Calculated properties

rhombohedral GaBAsSb (R3m, No. 160); MS2; theoretical band gap: 0.9 eV
trigonal ordered Cd0.5Zn0.5Te (P3m1, No. 156); DFT (r2SCAN) (remark: without LO-TO splitting); highest zone-center phonon: 171 cm-1
rhombohedral Sn2CuAgNi4 (R-3m, No. 166), ε_[0001] = +1.5%, uniaxial; PET-OMat-S (machine-learned potential); energy relative to the unstrained cell: 1.634 meV/atom; uniaxial stress, positive in tension: 2.406 GPa
InAlN2 (P3m1), at 10 GPa; DFT (PBEsol); volume: 12 Å³/atom
BaCrSb2 (I4/mmm), +1.5% uniaxial strain along [001]; DFT (PBE); magnetic moment: 0.0 μB/atom
hexagonal V6As5P (P-62m, No. 189), at 3 GPa; DFT (PBEsol); lattice constant a: 5.488 Å; lattice constant c: 6.479 Å; density: 6.987 g/cm³; mean distance to the nearest neighbour: 2.409 Å; shortest distance from V to its first shell of neighbours: 2.378 Å; longest distance from V to its first shell of neighbours: 2.484 Å
hexagonal CO2 (P6222, No. 180), at 9 GPa; DFT (PBEsol) (remark: doubtful); electron effective mass: 0.79 m_e
AgTaO3 (R-3c); HSE03; theoretical band gap: 2.9 eV
cubic Ti2SrBaO6 (Fm-3m, No. 225), ε_[110] = -1%, uniaxial; rigid-ion Morse (force field); volume: 12 Å³/atom
cubic AlP; PET-OMAD-S (machine-learned potential); shear modulus (Hill average): 42.97 GPa; Young's modulus (Hill average): 109.9 GPa; elastic constant C11: 121.3 GPa; elastic constant C12: 63.66 GPa; elastic constant C44: 56.20 GPa; Poisson's ratio (Hill average): 0.279
monoclinic Cu5In3O4 (C2/m, No. 12); PBE+D4; volume: 17 Å³/atom
monoclinic ordered AlP0.5As0.5 (Cm, No. 8), (001) in-plane biaxial strain of +0.8%; HSE06@PBE; theoretical smallest direct gap: 2.486 eV
tetragonal In3P2Sb (I-4m2, No. 119), at 3 GPa; DFT (PBEsol); lattice constant a: 4.246 Å; lattice constant c: 17.93 Å; density: 5.426 g/cm³; mean distance to the nearest neighbour: 2.567 Å; shortest distance from P to its first shell of neighbours: 2.535 Å; longest distance from P to its first shell of neighbours: 2.537 Å
tetragonal Sn3Eu (P4/mmm, No. 123); DFT (r2SCAN); volume: 27 Å³/atom
rock salt PbSe (Fm-3m, No. 225), at 2 GPa; DFT (r2SCAN); lattice constant a: 6.106 Å; density: 8.351 g/cm³; mean distance to the nearest neighbour: 3.053 Å; shortest distance from Pb to its first shell of neighbours: 3.053 Å; longest distance from Pb to its first shell of neighbours: 3.053 Å; change in volume: -3.505 % [measured: PbSe (Fm-3m) at ambient pressure: a = 6.124 Å (298 K); PbSe (clausthalite, cubic, Fm-3m) at ambient pressure: density 8.1 g/cm³ (single crystal)]
cubic YRbCs2F6 (Fm-3m, No. 225); DFT-LDA (remark: doubtful); hole mass (harmonic mean over directions): 1.460 m_e
ZrTe2 (P-3m1); vdW-DF2; density of states within about 0.2 eV of the Fermi level: 0.184 states/eV per atom; mean Fermi velocity: 2.960 10⁵ m/s
tetragonal NbTiCaBaO6 (P4mm, No. 99), at 10 GPa; DFT (PBE); density of states at the Fermi level: 0.201 states/eV per atom
BaHfS3 (Pm-3m); DFT (PBEsol); theoretical band gap: 0.5 eV
tetragonal Cu5Ag2Mn3 (P4/mmm, No. 123), (001) in-plane biaxial strain of -0.8%; DFT-LDA; magnetic moment: 1.0 μB/atom
Rb2Cs2PBr (R-3m); DFT-LDA; formation energy: -0.8 eV/atom
CaCN2 (R-3m), +1% biaxial strain in the (0001) plane, other dimensions held; DFT (PBEsol); theoretical band gap: 3.4 eV
cubic InAgCs2Br6; DFT-LDA; volume: 31 Å³/atom
Hf3NbS8 (P2/m), +3% uniaxial strain along [010]; DFT-LDA; theoretical band gap: 0.0 eV